Calculated properties

| crystal | space group | case | theory | atomic volume [Å³ per atom] |
|---|---|---|---|---|
| Bi2O2Te | I4/mmm | +0.8% biaxial strain in the (100) plane | PET-OMAD-S (machine-learned potential) | 20.0 |
| Fe5VS8 | Pm, no. 6 | -0.8% isotropic strain within the (001) plane | CHGNet 0.3.0 (machine-learned potential) | 16.0 |
| AlMnBi2O6 | P4/mmm, no. 123 | - | r2SCAN | 11.2 |
| C2H12F6N6Ti | C2/m, no. 12 | +1.2% isotropic strain within the (001) plane | rVV10 | 9.7 |
| Al2Ga2NP3 | Cm, no. 8 | - | HSE06 | 17.5 |
| AlGa2Ni4Lu | R-3m, no. 166 | - | PBEsol | 13.5 |
| NiAuPt4Co2 | P4mm, no. 99 | - | EAM (force field) | 13.6 |
| CoGaF6 | R-3, no. 148 | - | r2SCAN | 11.6 |